According to DFT-LDA, the (11-20) surface of CsTlTe in P3m1 (7.5 Å film) has an ionization potential of 3.58 eV.

According to PBEsol+DMFT, rhombohedral PdSnSe2 in R-3m has a largest lasting moment of a d shell in the paramagnet of 0.114 μB, a largest instantaneous moment of a d shell of 0.849 μB and a mass enhancement of the quasiparticles of 1.131.

At the HISS+SOC level, trigonal HgBiAs (11-20) in P3m1 (6.1 Å film) shows a calculated band gap of 0.81 eV.

At the HSEsol level, the (100) surface of FePt4Ni3 in I4/mmm (3.8 Å film) shows a calculated band gap of 0.00 eV.

At the DFT-LDA level, a two-dimensional structure of orthorhombic AgS2 in Fmmm (1 layer) shows an electron affinity of 5.14 eV.

According to HISS, a (11-20)-oriented surface of rhombohedral nickel trifluoride (NiF3) in R-3 (4.8 Å film) (remark: doubtful: it includes the strain energy of another functional's geometry) has a surface energy of 0.23 J/m2.

According to HSE06 hybrid DFT, orthorhombic RbHg2InTe4 in I222 has a calculated band gap of 2.11 eV.

According to N12, Sb substituting for Se (next to 2 Ba, 1 Ca and 3 Sr) in BaSr2CaSe4 in P2/m (1 in 16) has a calculated widest gap near the Fermi level of 1.349 eV and a calculated gap between filled and empty levels of 0.000 eV.

At the DFT (PBEsol) level, cubic Cr4SnS8 (001) in F-43m (5.0 Å film) shows a surface energy of 0.38 J/m2.

According to r²SCAN+D3(BJ), monoclinic Zr2TaTe6 in C2/m has a mean spacing of the layers of 6.776 Å.

At the SevenNet-0 (machine-learned potential) level, tetragonal BaIr4Ge6 in I-42m (remark: doubtful: the cell is unstable against strain in DFT) shows an elastic constant C44 of 33.11 GPa, a Poisson's ratio (Hill average) of 0.413, a longitudinal speed of sound in a polycrystal of 3.829 km/s, a transverse speed of sound in a polycrystal of 1.472 km/s and an elastic Debye temperature of 185.6 K.

At the DFT-LDA level, Ta_Zr in monoclinic ZrMoS2Te2 in Cm (16.7% Ta) shows a density of states within about 0.4 eV of the Fermi level of 0.641 states/eV per atom.